Calculated properties

| Crystal | Symmetry | Functional | Volume per atom [Å³ per atom] |
|---|---|---|---|
| SmGa4 | I4/mmm, no. 139 | r²SCAN | 19.6 |
| Na2MgSb2 | P4/mbm, no. 127 | r²SCAN | 28.0 |
| TaNi2Zn | Fm-3m, no. 225 | r²SCAN | 12.8 |
| LiCuBe4 | P6_3mc, no. 186 | r²SCAN | 9.2 |